Simulation summary

Task: estimate the GGA-PBEsol result for HfTiO4 in Pc.
Answer: density 7.054 g/cm³, mean distance to the nearest neighbour 1.932 Å, lattice constant a 5.602 Å, lattice constant b 4.721 Å, lattice constant c 5.637 Å and β of the conventional cell 113.5 °
Experiment gives HfTiO4 (Pbcn) a density of 7.21 g/cm³.

Q: What does GGA-PBEsol give for Ir4NiSi10 in I4/m?
A: The density is 8.312 g/cm³, the mean distance to the nearest neighbour is 2.389 Å, the lattice constant a is 8.865 Å, the lattice constant c is 5.635 Å and the mean distance from the Ir site to its 8 nearest neighbours is 2.454 Å.

Task: estimate the GGA-PBEsol result for WMoO6 in Cmcm (Cmcm order with 67% unlike pairs).
Answer: density 5.620 g/cm³, mean distance to the nearest neighbour 1.812 Å, lattice constant a 7.512 Å, lattice constant b 7.916 Å and lattice constant c 7.469 Å

Q: What does rev-vdW-DF2 give for monoclinic ScBN2 in Cm, no. 8?
A: The density is 2.706 g/cm³, the mean distance to the nearest neighbour is 1.643 Å, the lattice constant a is 13.98 Å, the lattice constant b is 2.806 Å, the lattice constant c is 9.194 Å and the β of the conventional cell is 121.2 °.

Q: What does GGA-PBE give for orthorhombic LiYZr2O6 in Amm2, no. 38?
A: The density is 4.375 g/cm³, the mean distance to the nearest neighbour is 2.014 Å, the lattice constant a is 8.218 Å, the lattice constant b is 5.727 Å, the lattice constant c is 6.037 Å and the mean distance from the Li site to its first shell of neighbours is 1.873 Å.

Task: estimate the rev-vdW-DF2 result for monoclinic MgSn3O4 in Cm, no. 8.
Answer: density 5.803 g/cm³, mean distance to the nearest neighbour 2.096 Å, lattice constant a 5.040 Å, lattice constant b 4.459 Å, β of the conventional cell 100.8 ° and mean distance from the Mg site to its 4 nearest neighbours 2.146 Å

Task: estimate the r²SCAN result for tetragonal GeSnSTe in P4/mmm, no. 123.
Answer: density 5.519 g/cm³, mean distance to the nearest neighbour 2.925 Å, lattice constant a 4.249 Å, lattice constant c 5.849 Å and mean distance from the Ge site to its 6 nearest neighbours 2.978 Å

Task: estimate the rev-vdW-DF2 result for hexagonal Mn2AsP2 in P6_3/mmc, no. 194.
Answer: density 6.345 g/cm³, mean distance to the nearest neighbour 2.299 Å, lattice constant a 2.976 Å, lattice constant c 16.84 Å and mean distance from the As site to its 6 nearest neighbours 2.458 Å

Q: What does GGA-PBE give for rhombohedral PbSnPBi in R3m, no. 160?
A: The density is 6.710 g/cm³, the mean distance to the nearest neighbour is 2.805 Å, the lattice constant a is 4.875 Å, the lattice constant c is 20.41 Å and the mean distance from the P site to its 4 nearest neighbours is 2.782 Å.

Q: What does GGA-PBEsol give for ZrSc3N4 in Pm-3m?
A: The density is 5.195 g/cm³, the mean distance to the nearest neighbour is 2.242 Å, the lattice constant a is 4.484 Å and the mean distance from the Zr site to its 6 nearest neighbours is 2.242 Å.

Q: What does r²SCAN give for tetragonal CsCaIBr2 in P4/mmm, no. 123?
A: The density is 3.759 g/cm³, the mean distance to the nearest neighbour is 3.145 Å, the lattice constant a is 5.719 Å, the lattice constant c is 6.208 Å and the mean distance from the Ca site to its 6 nearest neighbours is 2.941 Å.

Task: estimate the GGA-PBEsol result for tetragonal Pb2ZrNbO6 in P4mm, no. 99.
Answer: density 8.259 g/cm³, mean distance to the nearest neighbour 2.086 Å, lattice constant a 5.774 Å, lattice constant c 4.188 Å and shortest distance from Pb to another atom 2.552 Å

Q: What does r²SCAN give for tetragonal Ru4HfNbSi4 in P4/mmm, no. 123?
A: The density is 8.650 g/cm³, the mean distance to the nearest neighbour is 2.471 Å, the lattice constant a is 4.033 Å, the lattice constant c is 9.300 Å and the mean distance from the Nb site to its 18 nearest neighbours is 3.120 Å.

Task: estimate the GGA-PBE result for cubic Ba2ZrTiO6 in Fm-3m, no. 225.
Answer: density 6.030 g/cm³, mean distance to the nearest neighbour 2.199 Å, lattice constant a 8.250 Å and mean distance from the Ba site to its 5 nearest neighbours 2.917 Å

Q: What does r²SCAN give for cubic Zr3VC4 in Pm-3m, no. 221 (+1% biaxial strain in the (110) plane)?
A: The density is 6.275 g/cm³, the mean distance to the nearest neighbour is 2.304 Å, the shortest distance from Zr to its first shell of neighbours is 2.304 Å, the longest distance from Zr to its first shell of neighbours is 2.322 Å and the strain normal to the (110) plane is -0.495 %.

Task: estimate the DFT-LDA result for orthorhombic ordered Zr0.5Hf0.5S2 in Pmmn, no. 59.
Answer: density 5.657 g/cm³, mean distance to the nearest neighbour 2.511 Å, lattice constant a 4.321 Å, lattice constant b 4.322 Å, lattice constant c 12.51 Å and mean distance from the S site to its 10 nearest neighbours 2.940 Å

Task: estimate the GGA-PBE result for tetragonal BiSbO4 in I4_1/a, no. 88.
Answer: density 7.763 g/cm³, mean distance to the nearest neighbour 2.014 Å, lattice constant a 5.391 Å, lattice constant c 11.62 Å and mean distance from the Sb site to its 4 nearest neighbours 1.931 Å

Q: What does GGA-PBE give for rhombohedral BiMn2SbO6 in R3, no. 146 (spins alternating (0001) planes)?
A: The density is 7.067 g/cm³ and the mean distance to the nearest neighbour is 2.008 Å.

Q: What does GGA-PBEsol give for trigonal MgHgZnO3 in P3m1, no. 156?
A: The density is 8.483 g/cm³, the mean distance to the nearest neighbour is 2.171 Å, the lattice constant a is 3.103 Å, the lattice constant c is 7.938 Å and the mean distance from the O site to its 6 nearest neighbours is 2.235 Å.

Task: estimate the rev-vdW-DF2 result for tetragonal ordered Cd0.5Zn0.5O in P4/mmm, no. 123.
Answer: density 7.094 g/cm³, mean distance to the nearest neighbour 2.122 Å, lattice constant a 3.976 Å, lattice constant c 3.107 Å and mean distance from the Cd site to its 4 nearest neighbours 2.523 Å

Q: What does GGA-PBE give for trigonal RuCoVSi6 in P3m1, no. 156?
A: The density is 4.870 g/cm³, the mean distance to the nearest neighbour is 2.372 Å, the lattice constant a is 3.681 Å, the lattice constant c is 11.03 Å and the mean distance from the V site to its 8 nearest neighbours is 2.572 Å.

Task: estimate the GGA-PBE result for θ-Ni2Si.
Answer: density 7.307 g/cm³, mean distance to the nearest neighbour 2.337 Å, lattice constant a 3.912 Å, lattice constant c 4.988 Å and mean distance from the Ni site to its first shell of neighbours 2.513 Å
In the lab, it shows a density of 7.91 g/cm³ (θ, hexagonal, high-temperature) and a = 3.805, c = 4.89 Å (Ni2In type, high-temperature θ form).

Q: What does GGA-PBEsol give for trigonal PbSi5 in P3m1, no. 156?
A: The density is 4.240 g/cm³, the mean distance to the nearest neighbour is 2.393 Å, the lattice constant a is 3.986 Å, the lattice constant c is 9.894 Å and the mean distance from the Pb site to its 4 nearest neighbours is 2.587 Å.

Q: What does r²SCAN give for trigonal SnHg2SeTe2 in P-3m1, no. 164?
A: The density is 8.527 g/cm³, the mean distance to the nearest neighbour is 2.986 Å, the lattice constant a is 4.283 Å, the lattice constant c is 10.47 Å and the mean distance from the Hg site to its 6 nearest neighbours is 3.011 Å.